Calculated properties

- O hopping along O-Si⁴⁺-O in amorphous SiO2, model A (around 123: Si-O-Si 155° and 147°) at -0.1% strain: HSE06 (VASP, on relaxed structures, force limit: 0.02, test path: True) E_mig 1.91 eV
- Si hopping along O-Si⁴⁺-O at a Si(111)/SiO2 interface, model A (around 16: Si-O-Si 139° and 152°): HSE06 (VASP, on relaxed structures, arrangements: 3, test path: True) E_mig 2.35 eV